DFT results

* InGaZnO4 (amorphous, quench rate = 3 K/ps), O atom (bonded to 2 Ga and 1 Zn; 3.14 Å from the defect) at interstitial H (charge -1; as H on metal; nearest metals In at 1.9 Å, In at 2.0 Å, Ga at 2.7 Å, Ga at 2.8 Å and Zn at 3.0 Å): HSE06 on r²SCAN geometries (remark: such values missed their lab check; a learned potential made the glass; usually not the lowest form at this charge) quadrupole coupling C_Q of ¹⁷O 5.62 MHz